Nb-for-Ta substitution in amorphous Ta4N, site-averaged | RPBE on r2SCAN geometries (remark: not checked against measurements; a learned potential made the glass; sites were chosen for an easy hop of the host's atom) | dopant–vacancy pair binding energy, adjacent Ta vacancy, positive if attractive 0.04 eV | hopping barrier to a neighbouring vacant Ta site 0.63 eV | excess activation energy of vacancy-mediated hopping over Ta's own (hop barrier difference less vacancy binding) -0.17 eV
K-for-Ta substitution in amorphous Ta39Al14N47, site-averaged | RPBE on r2SCAN geometries (remark: not checked against measurements; a learned potential made the glass; some hops don't start from their lowest state; some hops differ from the host atom's; only 2 sites gave a value; sites were chosen for an easy hop of the host's atom) | dopant–vacancy pair binding energy, adjacent Ta vacancy, positive if attractive -0.08 eV
V atom occupying an Ta site in amorphous Ta40W35Si25, site-averaged | RPBE on r2SCAN geometries (remark: not checked against measurements; a learned potential made the glass; only 2 sites gave a value; sites were chosen for an easy hop of the host's atom) | dopant–vacancy pair binding energy, adjacent Ta vacancy, positive if attractive -0.19 eV | hopping barrier to a neighbouring vacant Ta site 0.73 eV | excess activation energy of vacancy-mediated hopping over Ta's own (hop barrier difference less vacancy binding) 0.09 eV